Computed values

At the r2SCAN+rVV10 level, the reaction SiH2Cl2(g) → SiHCl2* + H* (dissociative adsorption; SiHCl2 goes to the As atom and H to the Si atom) at the two atoms of one dimer (bare Si and bare As) on clean Si(001)-2x1 (periodic surface cell, 2.36 nm²) shows a transition-state interatomic distance of the Si–As bond made in the reaction of 2.83 Å, a transition-state interatomic distance of the H–Si bond made in the reaction of 1.61 Å, a TS bond length of the Si–H bond that is cleaved of 1.70 Å and a lower bound on the magnitude of the imaginary frequency at the transition state of 133 1/cm.